## Zr3SnO8 (P-43m)
derived from HSE06, and from the study of self-trapping (r2SCAN, with the carrier's self-interaction removed), with any spin-orbit correction results
theoretical E$_g$ (incl. any SOC shift) − small electron polaron level depth: 4.51 eV

## TiPb$_3$O$_5$ (#4)
derived from HSE06, and from the study of self-trapping (r2SCAN, with the carrier's self-interaction removed), with any spin-orbit correction results
theoretical E$_g$ (incl. any SOC shift) − small electron polaron level depth: 2.36 eV